{"formula": "an extra Ir atom in amorphous MoN", "case": "relaxed from the largest voids, mean over sites", "xc": "PBEsol on r2SCAN geometries", "remark": "the same calculation in r2SCAN missed its lab check; a learned potential made the glass; single hops understate the barrier to diffusion", "lowest single-hop migration barrier [eV]": 1.33, "solution energy at the transition state of the lowest-barrier hop (bulk Ir reference) [eV]": 2.27}
{"formula": "an extra Y atom in amorphous Ta2N", "case": "relaxed from the largest voids, mean over sites", "xc": "r2SCAN meta-GGA", "remark": "this method missed its lab check; a learned potential made the glass; other atoms move most in some hops; some hops don't start from their lowest state; the glass settled further at some sites; single hops understate the barrier to diffusion", "lowest single-hop migration barrier [eV]": 2.61, "solution energy at the transition state of the lowest-barrier hop (bulk Y reference) [eV]": 2.78}
{"formula": "an extra K atom in amorphous TaN", "case": "relaxed from the largest voids, mean over sites", "xc": "RPBE on r2SCAN geometries", "remark": "the same calculation in r2SCAN missed its lab check; a learned potential made the glass; the glass settled further at some sites; other atoms move most in some hops; single hops understate the barrier to diffusion", "lowest single-hop migration barrier [eV]": 2.43, "solution energy at the transition state of the lowest-barrier hop (bulk K reference) [eV]": 5.07}
{"formula": "Na interstitial in a-TiSi", "case": "relaxed from the largest voids, mean over sites", "xc": "PBEsol on r2SCAN geometries", "remark": "the same calculation in r2SCAN missed its lab check; a learned potential made the glass; single hops understate the barrier to diffusion", "lowest single-hop migration barrier [eV]": 1.53, "solution energy at the transition state of the lowest-barrier hop (bulk Na reference) [eV]": 3.55}